Calculated properties

When Si3N4 (amorphous) is measured, the electron mass is 0.5 m_e (film, approximate value). vdW-DF-cx gives beta-silicon nitride (ε_[1-100] = -3%, uniaxial) a me* of 0.49 m_0. PBE predicts that ordered Mg0.375Cd0.25Zn0.375O (space group P3m1) (ε_[1-100] = +3%, uniaxial) has a me* of 0.19 m_0. r²SCAN gives SnSiO4 (space group P321) (on the lattice of GeSiO4) a me* of 0.44 m_0. r²SCAN gives Zn4Ta2O9 (space group P-3c1) ((0001) plane strained biaxially by -1%) a me* of 0.57 m_0. PBE gives Y2ZnO4 (space group R3m) a me* of 0.39 m_0. LDA gives SnSi5C6 (space group P3m1) a me* of 0.41 m_0. PBE gives ordered Hf0.75Zr0.25S2 (space group Pmm2) a me* of 0.48 m_0. PBEsol gives Mg3B2O6 (space group Pnnm) (-1.5% biaxial strain in the (010) plane) a me* of 0.45 m_0. PBE+D3(BJ) predicts that a freestanding sheet of ZnSnBr6 (remark: doubtful) has a me* of 1.72 m_0. PBEsol predicts that antifluorite dirubidium oxide has a me* of 0.34 m_0. PBE predicts that Cs3BiSbI9 (space group P3m1) has a me* of 0.32 m_0. LDA gives ordered Sc0.25In0.75N (space group Pm) a me* of 0.14 m_0. PBE predicts that HfSnO4 (space group P21) (on the lattice of HfTiO4) has a me* of 0.76 m_0. LDA gives ordered SrHf0.5Zr0.5O3 (space group P21/c) a me* of 0.64 m_0. PBEsol predicts that ordered Hf0.5Zr0.5O2 (space group P-4m2) has a me* of 0.80 m_0. PBE predicts that GeZn6O7 (space group C2/m) has a me* of 0.33 m_0. RPBE predicts that GaScO3 (space group R3m) has a me* of 0.28 m_0. PBE predicts that NbAsO5 (niobium oxide arsenate) (space group P4/nmm) (ε_[110] = -2%, uniaxial) has a me* of 0.50 m_0. PBEsol gives Mg6WTeO12 (space group R-3) a me* of 0.69 m_0. PBEsol+U predicts that CuCNTe (space group R3m) has a me* of 0.68 m_0. PBEsol gives ordered Mg0.375Cd0.625O (space group Pm) a me* of 0.16 m_0. PBEsol gives Na3V6N11 (space group P4bm) (P = 2.5 GPa) a me* of 1.44 m_0. r²SCAN gives ordered Ag2S0.5Se0.5 (space group Amm2) (remark: doubtful: it relaxed to a cell whose proportions differ from the given one's by over 8%) a me* of 0.26 m_0. rev-vdW-DF2 gives CdSnO2 (space group P4mm) (at 1.5 GPa) a me* of 0.36 m_0.